{"compound": "orthorhombic RhCo₂Ni", "space_group": "No. 25", "method": "PET-OMat-S (machine-learned potential)", "E_f [eV/atom]": 0.02}
{"compound": "tetragonal Ca₂ZrTiO₄S₂", "space_group": "No. 107", "method": "DFT-LDA", "remark": "doubtful", "mh* (harmonic average over directions) [m_0]": 0.996}